1. Ni$_2$Sc$_6$N (011) [P2$_1$/c], no spin: r²SCAN E$_{vac}$ − E$_F$ 3.72 eV
2. PdSbSe [P2$_1$3]: r²SCAN energy width of the hyperbolic regime 0.00 eV, CIELAB chroma 5, lightness in CIE L*a*b* colour space 73, a* 3, b* -4, minimum principal-axis plasma energy ħω_p,min 2.92 eV
3. magnesium cobalt hydride [P4/nmm]: r²SCAN r2SCAN Boltzmann-transport lattice thermal conductivity κ$_l$ along the best-conducting direction at 300 K 9.40 W/m-K
4. ordered Mg$_{0.5}$Cd$_{0.5}$Te [P$\bar{4}$m2]: PBEsol, with HSE06's band energies electron weighted mobility μ$_w$ (mobility × DOS mass^(3/2)) 34 cm²/(V s), μ$_e$ ∥ c in a uniaxial crystal 540 cm²/(V s)
5. Cu2ZnSiSe3S [P1], temperature: 300: derived from AMSET without the carriers' screening of phonons (r²SCAN's bands fitted to HSE06's, with spin-orbit coupling), and from the phonons' Boltzmann equation (r²SCAN) peak p-type ZT at 900 K with the lattice thermal conductivity scaled from 300 K 0.92
6. zinc-blende beryllium polonide: AMSET without the carriers' screening of phonons (r²SCAN's bands fitted to HSE06's, with spin-orbit coupling) μ$_p$ at 600 K from AMSET 220 cm²/(V s), maximum p-type power factor at 600 K from AMSET 25.4 μW/(cm K²), Seebeck coefficient calculated with AMSET at 600 K and a hole concentration of 10¹⁹ cm⁻³ 299 μV K⁻¹, ZT_max (p-type, T = 600 K, κ$_{ph}$ assumed) 0.91, AMSET hole mobility along the second-best axis at 600 K 220 cm²/(V s), hole POP scattering rate at 600 K (undoped crystal) 20.1 per ps
7. β-calcium nitride: r²SCAN theoretical density 2.72 g cm⁻³, ΔE vs. competing phases 17 meV atom⁻¹, cohesion energy 4.10 eV atom⁻¹ [measured: Ca3N2 (Ia-3): density = 2.63 g/cm³ (288 to 298 K)]
8. Sc$_4$SbTe$_3$ [P$\bar{3}$m1]: r²SCAN+rVV10 formation energy per atom -1.32 eV atom⁻¹
9. Zn$_5$La$_4$Sr [P4/mmm]: r²SCAN+rVV10, harmonic softest cell-doubling zone-boundary phonon in r2SCAN (imaginary frequencies given as negative) -15 cm-1, ω$_{max}$(Γ) (r2SCAN, no LO-TO splitting) 131 cm-1, lowest zone-center optical phonon frequency from r2SCAN (imaginary modes shown as negative) 37 cm-1, highest r2SCAN phonon frequency 133 cm-1, r2SCAN imaginary soft-mode frequency (most negative value, 0 if none) -15 cm-1
10. GaPtSr$_2$ [R3m]: r²SCAN, for the best-conducting or the mean polarisation (remark: above a zero of ε1 at 4.18 eV that is too damped to count) energy of the lowest-lying plasmon mode for the most conducting or the mean polarization 6.99 eV
11. Au$_2$PdCa [P4/mmm], no spin: r²SCAN theoretical density 12.17 g cm⁻³, cohesion energy 3.87 eV atom⁻¹, electronic DOS g(E$_F$) 0.231 per eV per atom
12. LaSc3Se6 [P21/m]: HSE06 theoretical electronic band gap 1.05 eV
13. MgCd3S4 [Pmn21], temperature: 300: r²SCAN r2SCAN Boltzmann-transport lattice thermal conductivity κ$_l$ along the best-conducting direction at 300 K 7.35 W/m-K, average LTC at 300 K excluding isotope scattering, from r2SCAN Boltzmann transport calculations 7.17 W/m-K, four-phonon scattering rate of heat-carrying phonons normalized to their total rate at 300 K (Boltzmann equation, r2SCAN functional) 21.0 %, κ-weighted median phonon MFP (r2SCAN, BTE, 300 K) 160.1 nm, lattice thermal conductivity along the a axis at 300 K from the Boltzmann transport equation with r2SCAN 6.85 W/m-K, lattice thermal conductivity along the b axis at 300 K (BTE, r2SCAN) 6.68 W/m-K
14. In$_3$AgAs$_2$Te$_2$ [P$\bar{4}$m2]: r²SCAN shear modulus 19 GPa, elastic modulus 51 GPa
15. Cd$_5$Na$_3$ (116) [I$\bar{4}$m2]: r²SCAN+rVV10 (remark: perhaps lowered by a distortion) surface energy γ 0.50 J/m2
16. monoclinic titanium monoxide: r²SCAN shear modulus 122 GPa, elastic modulus 305 GPa
17. MnBaTe$_2$ [Pnma]: r²SCAN+rVV10 highest magnetic moment on any atom 4.28 μB, μ_0M_s 0.00 T, magnetic energy difference ΔE = E$_{other}$ − E$_{FM}$ (lowest-energy other order) -78 meV per magnetic atom
18. Tl$_7$Te$_5$ [C2/m]: r²SCAN net spin moment 0.00 μB per atom
19. HfNbO4 [I41md]: HSE06 (remark: without scattering by spins) lattice thermal conductivity along the a axis at 300 K from the Boltzmann transport equation with HSE06 10.40 W/m-K, bb component of the lattice thermal conductivity tensor at 300 K (BTE with HSE06 force constants) 10.40 W/m-K, lattice thermal conductivity along the c axis at 300 K (BTE, HSE06) 11.92 W/m-K, orientation-averaged phonon thermal conductivity at 300 K excluding phonon-isotope scattering (BTE with the HSE06 hybrid functional) 10.93 W/m-K, lattice contribution to the thermal conductivity at 300 K, maximum over all directions (Boltzmann transport, HSE06) 11.92 W/m-K
20. Co$_2$Y$_3$B$_2$N$_3$ [I4/mmm]: phonons alone in r²SCAN, at 300 K electron λ$_{mfp}$ (300 K, r2SCAN, any SOC correction applied) 17.7 nm, phonon-limited electrical resistivity at 300 K 23.19 uOhm cm
21. NiScGe (101) [Pnma], no spin: r²SCAN E$_{vac}$ − E$_F$ 3.47 eV
22. NbTaSe [P4/nmm]: vdW-DF-cx volume 18.3 Å³/atom
23. Sc$_2$La$_2$O [P4/mmm]: r²SCAN+rVV10 formation energy per atom -1.31 eV atom⁻¹
24. LaY3S6 [P21/m]: r²SCAN+rVV10 net spin moment 0.00 μB per atom
25. trifluoroiodomethane [Cmce]: HSE06+D3 theoretical smallest direct band-gap energy E$_g$,dir 4.92 eV, theoretical density 3.10 g cm⁻³, ΔE vs. competing phases 209 meV atom⁻¹
26. cubic trivanadium silicide (100): GGA-PBEsol surface energy γ 2.77 J/m2
27. VPtO$_4$ [I4$_1$md], gap: HSE06, wavelength: 589, thickness: 500: an independent-particle absorption spectrum (r²SCAN+U, shifted to HSE06's gap) theoretical absorption onset relative to the band gap 0.24 eV, index of refraction n for 589 nm light 3.40, double refraction for 589 nm light 0.183
28. hexagonal InFeO$_3$, gap: HSE06, wavelength: 589, thickness: 200: r²SCAN+U theoretical E$_P$ at the smallest direct gap 0.00 eV
29. potassium tantalate [Pm$\bar{3}$m]: r²SCAN theoretical density 7.01 g cm⁻³, ΔE vs. competing phases -86 meV atom⁻¹, cohesion energy 6.39 eV atom⁻¹ [measured: density = 7.012 g/cm³ (cubic perovskite)]
30. ordered Sr$_{0.75}$Ca$_{0.25}$SnO$_3$ [Pm]: r²SCAN with the gap of HSE06, with independent particles optical constant k of the film at 248 nm 0.26, index of refraction of the film at 248 nm 2.17
31. orthorhombic nickel arsenate: r²SCAN+U (remark: the magnetic order is undecided) net spin moment 0.15 μB per atom
32. AlCdSbS (01$\bar{1}$8) [R3m]: r²SCAN surface energy γ 0.57 J/m2